rev-vdW-DF2 run on CH3CH2CHC(ads) → CH3CHCHC(ads) + H(ads) on the Mo(110) surface (remark: this method missed its lab check) finished: activation energy from the adsorbed reactant = 0.29 eV
optB88-vdW//rev-vdW-DF2 run on reaction Ru(EtCp)* → Ru* + (EtCp)* on Ru(10-11) (remark: the same calculation in rev-vdW-DF2 missed its lab check; an earlier saddle may be higher; only an estimate, as no saddle converged) finished: activation energy from the adsorbed reactant = 1.15 eV